First-principles data

Formula, Space group, Theory, ΔHf [eV per atom], observed
thallium chloride, "Pm-3m, cubic", HSEsol, -1.01, formation enthalpy = -48.6 kcal/mol (298 K)